Simulation summary

formula, system, method, remark, calculated mean energy of the minority-spin in-gap impurity band above the valence band maximum [eV], calculated minority-spin in-gap impurity band minimum (energy above the VBM) [eV], calculated energy above E_v of the top of the minority-spin impurity band in the band gap [eV], percentage occupancy of the spin-down (minority) impurity band in the gap [%], proportion of the impurity-induced minority-spin gap states residing on aluminum [%], weight on the first coordination shell of Al of the minority-spin impurity band (IB) within the bandgap [%]
diamond (Fd-3m) with Al_C defects at a concentration of 2.8×10²¹ cm⁻³ (site fraction 1.56%), "periodic dopants in the neutral charge state, lattice vectors of the r2SCAN-relaxed undoped host, spin-orbit effects omitted", HSE06 on r²SCAN geometries, not checked against measurements; its carriers are neither clearly free nor bound; the valence band edge is ill-defined, 0.45, 0.23, 0.83, 57, 14, 35